DFT results

1. AlB5P6 (Amm2), under an applied pressure of 2 GPa: PBE+D3(BJ) d_max from B to its first coordination shell 1.934 Å, relative volume variation -5.711 %
2. AlBN2 (Amm2), under an applied pressure of 2 GPa: PBE+D3(BJ) d_max from B to its first coordination shell 1.581 Å, relative volume variation -4.517 %
3. InBAsSb (Pmm2), (001)-plane biaxial strain: -0.5%: PBEsol d_max from B to its first coordination shell 2.060 Å, relative change in the (001) interplanar spacing 0.551 %
4. Y2FeCo3B4 (C222), +3.6% uniaxial strain along [001]: PBEsol d_max from B to its first coordination shell 2.009 Å, strain averaged over the two transverse directions -0.710 %
5. CoNiB2 (Amm2), (001)-plane biaxial strain: -1.5%: PBEsol d_max from B to its first coordination shell 2.130 Å
6. B6N3AsP2 (Cm), (001)-plane biaxial strain: +2%: PBEsol d_max from B to its first coordination shell 1.931 Å, relative change in the (001) interplanar spacing -0.385 %
7. V3B4 (Immm): PBEsol d_max from B to its first coordination shell 1.753 Å
8. B8N7P (Cm), -1.6% [100] uniaxial strain: PBE d_max from B to its first coordination shell 1.815 Å, strain averaged over the two transverse directions 0.175 %
9. AlBNSb (Pmm2), at 1.5 GPa: PBE+D3(BJ) d_max from B to its first coordination shell 1.518 Å, relative volume variation -2.998 %
10. CrB-type NiB, -0.75% [001] uniaxial strain: PBEsol d_max from B to its first coordination shell 1.781 Å, strain averaged over the two transverse directions 0.265 %
11. Mg3B5C (Amm2), (010)-plane biaxial strain: -1.2%: PBE d_max from B to its first coordination shell 1.759 Å, relative change in the (010) interplanar spacing 0.269 %
12. GaB2P3 (Cmc2_1), (100)-plane biaxial strain: +2.4%: PBE d_max from B to its first coordination shell 2.166 Å, relative change in the (100) interplanar spacing -0.619 %
13. AlB3N4 (C2/m), under an applied pressure of 4 GPa: r²SCAN+D3(BJ) d_max from B to its first coordination shell 1.515 Å, relative volume variation -9.326 %
14. AlB7P8 (Pmm2): r²SCAN+D3(BJ) d_max from B to its first coordination shell 1.916 Å
15. FeNi3B2 (Fmm2), +1% [010] uniaxial strain: PBEsol (remark: not the ground state) d_max from B to its first coordination shell 2.143 Å, strain averaged over the two transverse directions -0.277 %
16. FeCoB2 (Amm2), -1% [100] uniaxial strain: PBE d_max from B to its first coordination shell 1.826 Å, strain averaged over the two transverse directions 0.380 %
17. FeNiB2 (Imma): PBEsol d_max from B to its first coordination shell 2.155 Å
18. Ni4B3 (Pnma), (010)-plane biaxial strain: -1.6%: PBEsol d_max from B to its first coordination shell 2.318 Å, relative change in the (010) interplanar spacing 1.912 %
19. Y3ReB7 (Cmcm), (001)-plane biaxial strain: -2.4%: PBEsol d_max from B to its first coordination shell 1.940 Å, relative change in the (001) interplanar spacing 1.221 %
20. BAl3As4 (Amm2): PBEsol d_max from B to its first coordination shell 2.266 Å
21. AlBNP (Cm), +1% [001] uniaxial strain: r²SCAN d_max from B to its first coordination shell 1.982 Å, strain averaged over the two transverse directions -0.277 %
22. GaB2As3 (Imm2), (001)-plane biaxial strain: -0.5%: PBE d_max from B to its first coordination shell 2.144 Å, relative change in the (001) interplanar spacing 0.293 %
23. Ga2B3N3As2 (Cm), under an applied pressure of 2 GPa: PBE d_max from B to its first coordination shell 1.678 Å, relative volume variation -1.260 %
24. MoCoB (Pnma), (010)-plane biaxial strain: +1%: PBE d_max from B to its first coordination shell 2.445 Å, relative change in the (010) interplanar spacing -0.939 %
25. beta-WB (Cmcm), -0.75% uniaxial strain along [001]: r²SCAN d_max from B to its first coordination shell 1.855 Å, strain averaged over the two transverse directions 0.217 %
26. Al3B5N8 (Amm2), under an applied pressure of 4 GPa: r²SCAN+D3(BJ) d_max from B to its first coordination shell 1.511 Å, relative volume variation -9.123 %
27. Re3B (Cmcm), +2% [100] uniaxial strain: PBE d_max from B to its first coordination shell 2.260 Å, strain averaged over the two transverse directions -0.619 %
28. Os2B3C (Pmn2_1), under an applied pressure of 12 GPa: PBE d_max from B to its first coordination shell 1.869 Å, relative volume variation -3.526 %
29. GaB7N4P4 (Pmm2): PBE+D3(BJ) d_max from B to its first coordination shell 1.778 Å